DFT results

rev-vdW-DF2 predicts that YBCO (Ba2YCu3O7) has a net spin moment of 0.00 μB/atom.

HSE06 predicts that LiCa3OsO6 (space group R-3c) (remark: in its own antiferromagnetic order) has a net spin moment of 0.00 μB/atom.

MS2 gives Fe2MnGa (space group No. 225) a net spin moment of 0.51 μB/atom.

In the lab, Co (P63/mmc) shows a saturation moment per atom of 1.72 μB (extrapolated to 0 K). PBE0 gives hcp Co (space group No. 194) (remark: in its own antiferromagnetic order) a net spin moment of 0.00 μB/atom.

When BiFeO3 (perovskite) is measured, the saturation moment per atom is 0.01 μB (in a saturating field, 5 K, weak ferromagnetism of canted antiferromagnet, epitaxial film, SQUID magnetometry). vdW-DF3-opt2 predicts that rhombohedral BiFeO3 (remark: in its own antiferromagnetic order) has a net spin moment of 0.00 μB/atom.

HSEsol gives LaFe4Sb12 (space group No. 204) (remark: in its own antiferromagnetic order) a net spin moment of 0.00 μB/atom.

BEEF-vdW predicts that CaMn2O4 (space group Pbcm) (remark: in its own antiferromagnetic order) has a net spin moment of 0.00 μB/atom.

optB86b-vdW gives Sr2Co2O5 (space group No. 46) a net spin moment of 0.13 μB/atom.